Calculated properties

r²SCAN+rVV10 run on monoclinic (P21/c) ZrO2 with La on 12.5% of the cation sites and compensating vacancies on 3.12% of the O sites, clamped to the polar phase's (001) plane at 0% biaxial strain, in its own lowest orientation, one quasi-random Zr28La4O62 cell finished: effective coordination number of La = 6.6, average length of bonds to La = 2.395 angstrom, effective coordination number of Zr = 6.4, average length of bonds to Zr = 2.134 angstrom, effective coordination number of O = 3.2, average length of bonds to O = 2.147 angstrom
r²SCAN+rVV10 run on polar orthorhombic (Pca21) Hf0.5Zr0.5O2 with La on 6.25% of the cation sites and compensating vacancies on 1.56% of the O sites, (001) film at -1% biaxial strain, one quasi-random Hf15Zr15La2O63 cell finished: effective coordination number of La = 6.5, average length of bonds to La = 2.387 angstrom, effective coordination number of Hf = 6.7, average length of bonds to Hf = 2.126 angstrom, effective coordination number of Zr = 6.6, average length of bonds to Zr = 2.134 angstrom
r²SCAN+rVV10 run on polar orthorhombic (Pca21) ZrO2 with La on 6.25% of the cation sites and compensating vacancies on 1.56% of the O sites, (001) film at -2% biaxial strain, one quasi-random Zr30La2O63 cell finished: effective coordination number of La = 6.5, average length of bonds to La = 2.386 angstrom, effective coordination number of Zr = 6.6, average length of bonds to Zr = 2.130 angstrom, effective coordination number of O = 3.3, average length of bonds to O = 2.133 angstrom
r²SCAN+rVV10 run on dual cation-doped m-Hf0.5Zr0.5O2 (P21/c) with La on 12.5% and Si on 6.25% of cation sites and charge-compensating vacancies on 3.12% of O sites, stress-free, one quasi-random Hf13Zr13La4Si2O62 cell finished: effective coordination number of La = 6.5, average length of bonds to La = 2.390 angstrom, effective coordination number of Hf = 6.4, average length of bonds to Hf = 2.114 angstrom, effective coordination number of Zr = 6.3, average length of bonds to Zr = 2.138 angstrom